DFT results

Within r2SCAN, an O atom (bonded to 1 Ga and 3 Zn; to 1 Ga and 2 Zn without the defect; 2.71 Å from the defect) at interstitial H (charge +1; as a hydroxyl; nearest metals Ga at 2.3 Å, Zn at 2.4 Å, Zn at 2.5 Å, Ga at 2.7 Å and Ga at 2.8 Å) in amorphous gallium zinc oxide with an atomic Ga:Zn ratio of 1:1 (remark: such values missed their lab check; a learned potential made the glass) is found to have a ¹⁷O quadrupole coupling constant (C_Q) of -3.74 MHz and a quadrupolar asymmetry parameter η_Q of 0.83.